We ran DFT-r2SCAN on TaON (I41md) and found that its mass per unit volume is 8.93 g/cm³, its energy relative to competing phases is 74 meV atom⁻¹ and its cohesive energy (E$_{coh}$) is 7.30 eV atom⁻¹. When Hf3 Lu4 O12 (P$\bar{1}$, triclinic) is calculated with PBE0, the calculated smallest direct gap is 6.84 eV, the mass per unit volume is 9.88 g/cm³ and the energy relative to competing phases is 6 meV atom⁻¹. When B6 O11 Sr2 (P$\bar{1}$, triclinic) is calculated with r2SCAN+rVV10 (remark: without LO-TO splitting), the highest Γ-point phonon frequency is 1619 cm-1. When the (0 0 1) D022 TaPd$_3$ surface is calculated with DFT-r2SCAN, the specific surface energy is 2.14 J m⁻². We ran DFT-r2SCAN on SnTe3O8 (Ia-3) and found that its modulus of elasticity in shear is 38 GPa and its Young modulus is 83 GPa. When N5 P1 Si2 Zn1 (Cmc2$_1$, orthorhombic) is calculated with HSEsol, the magnetic moment per atom is 0.00 μB per atom. We ran r2SCAN+rVV10 on BeSiS3 (I-42d) and found that its cell volume per atom is 17.9 Å^3/atom. We ran r2SCAN+rVV10 on Ag1 Cu1 Ge1 Hg1 Se4 (I$\bar{4}$, tetragonal) and found that its mass per unit volume is 6.47 g/cm³, its energy relative to competing phases is 12 meV atom⁻¹, its cohesive energy (E$_{coh}$) is 3.12 eV atom⁻¹ and its DOS at the Fermi level is 0.00 per eV per atom. When Cl6 Sn2 Zn1 (P$\bar{1}$, triclinic) is calculated with Meep, on r2SCAN with the gap of HSE06, the extinction ratio of the wire grid at 193 nm is 27.0 dB and the wire-grid polarizer transmittance at 193 nm is 28 %. When Ba3 P6 Si4 (P2$_1$/m, monoclinic) is calculated with r2SCAN+rVV10, the modulus of elasticity in shear is 36 GPa and the Young modulus is 89 GPa. We ran DFT-PBEsol on Al2 Ga2 Hf3 O16 Sn2 (C2/m, monoclinic) and found that its magnetic moment per atom is 0.00 μB per atom. We ran DFT-r2SCAN on As2 Mg1 O6 (P$\bar{3}$1m, trigonal) (temperature: 300, grain: 20) and found that its max. principal κ$_L$ (300 K, BTE, r2SCAN) is 24.83 W/(m·K), its directionally averaged lattice thermal conductivity κ$_l$ at room temperature for a monoisotopic composition (Peierls–Boltzmann equation, r2SCAN) is 19.83 W/(m·K), its four-phonon contribution to the total scattering rate of heat-carrying phonons at room temperature (BTE, r2SCAN) is 4.0 %, its r2SCAN BTE mean free path Λ$_{50}$ at 50% thermal conductivity accumulation at room temperature is 45.2 nm, its lattice thermal conductivity along the a axis at room temperature from the Boltzmann transport equation with r2SCAN is 24.83 W/(m·K) and its b-axis κ$_l$ at room temperature obtained by solving the BTE with the r²SCAN functional is 24.83 W/(m·K). When O9 Sn3 W2 (P2$_1$3, cubic) is calculated with DFT-r2SCAN, the mass per unit volume is 4.84 g/cm³, the energy relative to competing phases is 93 meV atom⁻¹ and the cohesive energy (E$_{coh}$) is 5.51 eV atom⁻¹. We ran strained cells' stresses (r2SCAN) on orthorhombic dicalcium stannide (temperature: 600, bands: hse06, carriers: electrons, doping: 19) and found that its P-wave modulus (AMSET input) is 59 GPa. We ran DFT-r2SCAN on Cs1 Nb2 O6 (Fd$\bar{3}$m, cubic) and found that its spin polarization P of the electric current (P < 0 for minority spin) is -100 %, its smallest principal plasma frequency is 1.31 eV, its plasma frequency maximized over polarization directions is 1.31 eV, its ρ × λ is 46.2 10⁻¹⁶ Ω m², its ρ$_{0λ}$ along the optimal transport axis is 46.2 10⁻¹⁶ Ω m² and its highest ρλ among the transport axes is 46.2 10⁻¹⁶ Ω m². We ran DFT-HSE06 on Nb7 O42 Rb4 Ti4 Tl1 Zr7 (P1, triclinic) and found that its calculated smallest direct gap is 4.92 eV, its mass per unit volume is 4.14 g/cm³ and its energy relative to competing phases is 47 meV atom⁻¹. When Be1 Se4 Zn3 (I$\bar{4}$2m, tetragonal) is calculated with DFT-r2SCAN, the magnetic moment per atom is 0.00 μB per atom. We ran r2SCAN+rVV10 on Ag1 Zr3 (P6$_3$/mmc, hexagonal) and found that its modulus of elasticity in shear is 25.5 GPa and its Young modulus is 70.5 GPa. We ran DFT-r2SCAN on Al1 Hf1 Pd4 (I4/mmm, tetragonal) and found that its enthalpy of formation is -0.89 eV atom⁻¹. When LiAg2PO4 (Pmn21) is calculated with DFT-HSE06, the cell volume per atom is 12.7 Å^3/atom. When Zn(NH2)F (Pna21) is calculated with r2SCAN, of the electrons alone, at long wavelengths, the n$_{max}$ − n$_{min}$ is 0.118 and the refraction index is 1.629. When Ag1 K1 O12 Te2 V2 (Cm, monoclinic) is calculated with r2SCAN+U, the cell volume per atom is 14.7 Å^3/atom. We ran DFT-r2SCAN on Ta5W4B2 (Pmmn) and found that its mass per unit volume is 17.06 g/cm³, its energy relative to competing phases is 19 meV atom⁻¹, its cohesive energy (E$_{coh}$) is 8.02 eV atom⁻¹ and its DOS at the Fermi level is 0.42 per eV per atom. When N3 Ni1 Y4 (Cmcm, orthorhombic) (spin-orbit: if heavy) is calculated with phonons alone in r2SCAN, at 300 K, the r2SCAN electron-phonon resistivity at room temperature, SOC-corrected where applicable is 30.12 μΩ cm and the electron λ$_{mfp}$ (300 K, r2SCAN, any SOC correction applied) is 11.3 nm.